First-principles data

## amorphous In-Ga-Zn-O (In:Ga:Zn = 5:1:6), In atom (bonded to 5 O; 2.30 Å from the defect) at an O vacancy holding one H (charge +1; as H on metal; the missing O was bonded to 1 In and 2 Zn; nearest metals Zn at 1.9 Å, Zn at 2.0 Å, In at 2.3 Å, Zn at 2.8 Å and Zn at 3.1 Å)
HSE06 on r2SCAN geometries results
remark: such values missed their lab check, which had only other elements; a learned potential made the glass; includes a lasting rearrangement of the glass
C_Q (e²qQ/h) of ¹¹⁵In: 311 MHz

## InGaZnO4 in a low-density amorphous state at 5.53 g/cm³, In atom (bonded to 5 O and 1 H; to 5 O without the defect; 2.11 Å from the defect) at an O vacancy holding two H (charge 0; as two H on metals; the missing O was bonded to 3 In and 1 Ga; nearest metals Ga at 1.9 Å, In at 2.3 Å, In at 2.4 Å, In at 2.8 Å and Zn at 3.3 Å)
LAK on r2SCAN geometries results
remark: such values missed their lab check, which had only other elements; a learned potential made the glass; includes a lasting rearrangement of the glass
C_Q (e²qQ/h) of ¹¹⁵In: 271 MHz

## amorphous In-Ga-Zn-O (In:Ga:Zn = 3:2:1), In atom (bonded to 5 O; 3.34 Å from the defect) at an O vacancy with two H 2.1 and 4.1 Å away (charge +2; as one H on metal and a hydroxyl; the missing O was bonded to 1 In and 2 Ga; the metals nearest to the vacant site are Ga at 2.4 Å, In at 2.5 Å, Ga at 2.6 Å, In at 3.2 Å and In at 3.3 Å)
r2SCAN results
remark: such values missed their lab check, which had only other elements; a learned potential made the glass
C_Q (e²qQ/h) of ¹¹⁵In: -204 MHz
asymmetry parameter η of the electric field gradient tensor: 0.78

## amorphous In-Ga-Zn oxide (In:Ga:Zn = 1:3:2), In atom (bonded to 6 O; 3.98 Å from the defect) at an O vacancy (charge +2; the missing O was bonded to 1 In and 2 Ga; nearest metals In at 2.2 Å, Ga at 2.4 Å, Ga at 2.8 Å, Ga at 2.9 Å and Zn at 3.0 Å)
r2SCAN results
remark: such values missed their lab check, which had only other elements; a learned potential made the glass
C_Q (e²qQ/h) of ¹¹⁵In: -181 MHz
asymmetry parameter η of the electric field gradient tensor: 0.63

## amorphous In-Ga oxide (In:Ga = 2:1), In atom (bonded to 6 O at 2.10 to 2.29 Å), defect-free, quenched sample 8
r2SCAN with semicore states results
remark: such values missed their lab check, which had only other elements; a learned potential made the glass
C_Q (e²qQ/h) of ¹¹⁵In: 187 MHz

## amorphous ternary oxide containing indium and zinc in a mole ratio of 1 to 1, In atom (bonded to 5 O; 3.59 Å from the defect) at interstitial H (charge -1; as a hydroxyl; nearest metals In at 2.6 Å, In at 2.7 Å, In at 3.2 Å, In at 3.2 Å and In at 3.4 Å)
r2SCAN results
remark: such values missed their lab check, which had only other elements; a learned potential made the glass; it may ionize in a larger cell; metals trap two of the electrons, and in HSE06 such forms are almost never as stable as charge +1
C_Q (e²qQ/h) of ¹¹⁵In: -289 MHz
asymmetry parameter η of the electric field gradient tensor: 0.44

## amorphous In-Ga-Zn-O (In:Ga:Zn = 5:1:3), In atom (with a share of the trapped electrons; neighbours O at 2.15, 2.26, 2.27, 2.31 and 2.49 Å; nearest metal Zn at 2.87 Å; 2.91 Å from the defect) at interstitial H (charge -1; as a hydroxyl; nearest metals Zn at 2.3 Å, Zn at 2.4 Å, In at 2.5 Å, Zn at 2.7 Å and Ga at 2.8 Å)
r2SCAN results
remark: such values missed their lab check, which had only other elements; a learned potential made the glass; the structure isn't a minimum in HSE06; it may ionize in a larger cell; metals trap two of the electrons, and in HSE06 such forms are almost never as stable as charge +1; includes a lasting rearrangement of the glass; the sign means little, as η is near 1
C_Q (e²qQ/h) of ¹¹⁵In: -234 MHz
asymmetry parameter η of the electric field gradient tensor: 0.99

## amorphous ternary oxide containing indium and gallium in a mole ratio of 3 to 1, In atom (with a share of the trapped electrons; neighbours O at 2.12, 2.15, 2.19 and 2.23 Å; nearest metal In at 2.91 Å; 5.06 Å from the defect) at an O vacancy holding one H (charge -1; as H on metal; the missing O was bonded to 3 In and 1 Ga; nearest metals In at 1.9 Å, In at 2.0 Å, Ga at 2.1 Å, In at 2.7 Å and Ga at 3.7 Å)
LAK on r2SCAN geometries results
remark: such values missed their lab check, which had only other elements; a learned potential made the glass; it may ionize in a larger cell; metals trap two of the electrons, and in HSE06 such forms are almost never as stable as charge +1
C_Q (e²qQ/h) of ¹¹⁵In: 267 MHz
asymmetry parameter η of the electric field gradient tensor: 0.48

## amorphous ternary oxide containing indium and gallium in a mole ratio of 1 to 1, In atom (bonded to 5 O; 3.51 Å from the defect) at an O vacancy (charge +2; the missing O was bonded to 1 In and 3 Ga; nearest metals Ga at 2.2 Å, Ga at 2.3 Å, Ga at 2.3 Å, In at 2.7 Å and Ga at 3.0 Å)
r2SCAN results
remark: such values missed their lab check, which had only other elements; a learned potential made the glass
C_Q (e²qQ/h) of ¹¹⁵In: 264 MHz
asymmetry parameter η of the electric field gradient tensor: 0.46

## amorphous ternary oxide containing indium and gallium in a mole ratio of 1 to 2, In atom (bonded to 5 O; 3.08 Å from the defect) at an O vacancy holding two H (charge 0; as two H on metals; the missing O was bonded to 2 In and 1 Ga; nearest metals Ga at 1.9 Å, Ga at 2.7 Å, In at 2.9 Å, Ga at 3.2 Å and In at 3.3 Å)
HSE06 on r2SCAN geometries results
remark: such values missed their lab check, which had only other elements; a learned potential made the glass
C_Q (e²qQ/h) of ¹¹⁵In: 206 MHz

## amorphous In-Ga-Zn-O (In:Ga:Zn = 2:2:1), In atom (with a share of the trapped electrons; neighbours O at 2.07, 2.26, 2.37 and 2.56 Å; nearest metal In at 2.82 Å; 3.34 Å from the defect) at interstitial H (charge -1; as a hydroxyl; nearest metals In at 2.6 Å, Ga at 2.7 Å, In at 2.8 Å, Ga at 2.8 Å and In at 2.8 Å)
HSE06 on r2SCAN geometries results
remark: such values missed their lab check, which had only other elements; a learned potential made the glass; metals trap two of the electrons, and in HSE06 such forms are almost never as stable as charge +1; includes a lasting rearrangement of the glass
C_Q (e²qQ/h) of ¹¹⁵In: -434 MHz
asymmetry parameter η of the electric field gradient tensor: 0.54

## amorphous In-Ga-Zn-O (In:Ga:Zn = 4:1:1), In atom (bonded to 4 O and 1 H; to 5 O without the defect; 1.87 Å from the defect) at an O vacancy holding one H (charge -1; as H on metal; the missing O was bonded to 2 In, 1 Ga and 1 Zn; nearest metals In at 1.7 Å, Ga at 1.8 Å, Zn at 2.3 Å, In at 2.5 Å and Zn at 3.8 Å)
HSE06 on r2SCAN geometries results
remark: such values missed their lab check, which had only other elements; a learned potential made the glass; metals trap two of the electrons, and in HSE06 such forms are almost never as stable as charge +1
C_Q (e²qQ/h) of ¹¹⁵In: 313 MHz

## amorphous In-Zn oxide (In:Zn = 1:2), In atom (bonded to 6 O; 3.15 Å from the defect) at interstitial H (charge +1; as a hydroxyl; nearest metals Zn at 2.2 Å, Zn at 2.5 Å, In at 2.6 Å, In at 2.6 Å and In at 2.8 Å)
LAK on r2SCAN geometries results
remark: such values missed their lab check, which had only other elements; a learned potential made the glass
C_Q (e²qQ/h) of ¹¹⁵In: 126 MHz

## amorphous ternary oxide containing indium and zinc in a mole ratio of 2 to 1, In atom (bonded to 6 O at 2.17 to 2.42 Å), non-defective cell, melt-quench realization 6
r2SCAN with semicore states results
remark: such values missed their lab check, which had only other elements; a learned potential made the glass
C_Q (e²qQ/h) of ¹¹⁵In: 244 MHz

## amorphous In-Zn oxide (In:Zn = 5:1), In atom (bonded to 5 O and 1 H; to 6 O without the defect; 2.06 Å from the defect) at an O vacancy with one H 3.4 Å away (charge -1; as H on metal; the missing O was bonded to 3 In and 1 Zn; the metals nearest to the vacant site are In at 1.7 Å, In at 2.0 Å, In at 2.4 Å, In at 2.5 Å and Zn at 3.7 Å)
HSE06 on r2SCAN geometries results
remark: such values missed their lab check, which had only other elements; a learned potential made the glass; the structure isn't a minimum in HSE06; it may ionize in a larger cell; metals trap two of the electrons, and in HSE06 such forms are almost never as stable as charge +1; the sign means little, as η is near 1
C_Q (e²qQ/h) of ¹¹⁵In: -255 MHz

## glassy In2O3, In atom (bonded to 5 O; to 6 O without the defect; 3.42 Å from the defect) at interstitial H (charge -1; as a hydroxyl; nearest metals In at 2.5 Å, In at 2.7 Å, In at 2.8 Å, In at 2.9 Å and In at 2.9 Å)
r2SCAN results
remark: such values missed their lab check, which had only other elements; a learned potential made the glass; it may ionize in a larger cell; metals trap two of the electrons, and in HSE06 such forms are almost never as stable as charge +1; includes a lasting rearrangement of the glass; the sign means little, as η is near 1
C_Q (e²qQ/h) of ¹¹⁵In: -182 MHz
asymmetry parameter η of the electric field gradient tensor: 0.96

## amorphous In-Ga-Zn-O (In:Ga:Zn = 2:3:1), In atom (bonded to 7 O; 2.60 Å from the defect) at interstitial H (charge -1; as a hydroxyl; nearest metals Zn at 2.2 Å, In at 2.4 Å, In at 2.6 Å, In at 2.8 Å and Ga at 3.3 Å)
r2SCAN results
remark: such values missed their lab check, which had only other elements; a learned potential made the glass; metals trap two of the electrons, and in HSE06 such forms are almost never as stable as charge +1
C_Q (e²qQ/h) of ¹¹⁵In: 192 MHz
asymmetry parameter η of the electric field gradient tensor: 0.73

## amorphous In-Ga-Zn-O (In:Ga:Zn = 3:1:1), In atom (bonded to 5 O at 2.08 to 2.29 Å), non-defective cell, melt-quench realization 6
LAK on r2SCAN geometries results
remark: such values missed their lab check, which had only other elements; a learned potential made the glass
C_Q (e²qQ/h) of ¹¹⁵In: -198 MHz

## amorphous In-Ga-Zn-O (In:Ga:Zn = 2:1:2), In atom (bonded to 5 O; 2.98 Å from the defect) at interstitial H (charge -1; as H on metal; nearest metals Zn at 1.6 Å, In at 2.1 Å, In at 2.6 Å, In at 3.0 Å and In at 3.4 Å)
LAK on r2SCAN geometries results
remark: such values missed their lab check, which had only other elements; a learned potential made the glass; usually not the lowest form at this charge
C_Q (e²qQ/h) of ¹¹⁵In: 176 MHz

## amorphous ternary oxide containing indium and zinc in a mole ratio of 1 to 3, In atom (bonded to 5 O; 2.68 Å from the defect) at interstitial H (charge +1; as a hydroxyl; nearest metals Zn at 2.2 Å, Zn at 2.5 Å, In at 2.7 Å, In at 2.8 Å and Zn at 2.8 Å)
HSE06 on r2SCAN geometries results
remark: such values missed their lab check, which had only other elements; a learned potential made the glass
C_Q (e²qQ/h) of ¹¹⁵In: -242 MHz

## amorphous ternary oxide containing indium and zinc in a mole ratio of 1 to 5, In atom (bonded to 6 O at 2.09 to 2.44 Å), non-defective cell, melt-quench realization 6
r2SCAN with semicore states results
remark: such values missed their lab check, which had only other elements; a learned potential made the glass
C_Q (e²qQ/h) of ¹¹⁵In: 158 MHz

## amorphous In-Ga-Zn-O (In:Ga:Zn = 1:1:2), In atom (bonded to 6 O; 2.76 Å from the defect) at an O vacancy holding two H (charge +2; as one H on metal and a hydroxyl; the missing O was bonded to 1 Ga and 2 Zn; nearest metals Ga at 1.9 Å, Zn at 2.0 Å, Zn at 2.5 Å, Ga at 3.3 Å and Zn at 3.4 Å)
r2SCAN results
remark: such values missed their lab check, which had only other elements; a learned potential made the glass
C_Q (e²qQ/h) of ¹¹⁵In: -91 MHz
asymmetry parameter η of the electric field gradient tensor: 0.46

## amorphous In-Ga-Zn-O (In:Ga:Zn = 10:1:1), In atom (bonded to 5 O at 2.07 to 2.27 Å), non-defective cell, melt-quench realization 5
r2SCAN with semicore states results
remark: such values missed their lab check, which had only other elements; a learned potential made the glass
C_Q (e²qQ/h) of ¹¹⁵In: 224 MHz

## amorphous In-Ga-Zn-O (In:Ga:Zn = 2:1:3), In atom (bonded to 6 O; 3.91 Å from the defect) at interstitial H (charge -1; as H on metal; nearest metals Zn at 1.6 Å, In at 1.9 Å, In at 3.1 Å, In at 3.3 Å and Zn at 3.5 Å)
r2SCAN results
remark: such values missed their lab check, which had only other elements; a learned potential made the glass; usually not the lowest form at this charge; the sign means little, as η is near 1
C_Q (e²qQ/h) of ¹¹⁵In: -189 MHz
asymmetry parameter η of the electric field gradient tensor: 0.96